With transition-state theory with Eckart tunneling on ωB97M-V//ωB97X-D3(BJ), we obtain for the gas-phase reaction MoH2Cp2 + SiF(OSiH3)3 → MoHCp2F + SiH(OSiH3)3 (second reactant: a molecular model of a fluoride; surface modeled: silica) (remark: not checked against measurements) a log10 of the rate constant in cm³ molecule⁻¹ s⁻¹ (100 °C, high-pressure limit) of -41.7, a log10 of the rate constant in cm³ molecule⁻¹ s⁻¹ (200 °C, high-pressure limit) of -36.4, a log10 of the rate constant in cm³ molecule⁻¹ s⁻¹ (300 °C, high-pressure limit) of -32.9 and a log10 of the rate constant in cm³ molecule⁻¹ s⁻¹ (400 °C, high-pressure limit) of -30.4.

Calculations on an extra Ir atom in hydrogenated amorphous silicon carbonitride (SiCN:H) with 39% H (charge 0, mean over cells' lowest sites) with r2SCAN+rVV10 on r2SCAN geometries (remark: not checked against measurements; the glass is a bond-switching model) yield a solution energy (against bulk Ir) of 1.88 eV and a solution energy (against a free Ir atom) of -5.69 eV.

Calculations on a Si atom (bonded to 4 O at 1.61 to 1.64 Å; 6.1 Å into the amorphous SiO2 from the interface at the N face (000-1) of GaN) (the lower in binding energy of 2 such) in a stack of SiO2 on the polar faces of GaN with r2SCAN ΔSCF on HSE06 geometries (remark: atoms' shifts narrowly missed their lab check; one small model of the interface; the frozen core made Si's shifts 12% too large in test molecules) yield a core-level Si 2p binding-energy shift (relative to the mean line inside the amorphous SiO2) of 0.03 eV.

Calculations on the etch step *Ti + *OH + HCl(g) → *Ti-Cl + H2O(g) (HCl turning OH into H2O; once the site has reacted with 1 HCl) on bare anatase TiO2(101) (1.16 nm² cell) with r2SCAN+rVV10 (remark: not checked against measurements) yield an adsorption energy before reaction (negative if bound) of -0.74 eV, a reaction energy (from the separated reactants to the separated products) of 0.06 eV, a reaction energy (from the separated reactants to the adsorbed products, before desorption) of -0.70 eV and a desorption energy of the gaseous product of 0.76 eV.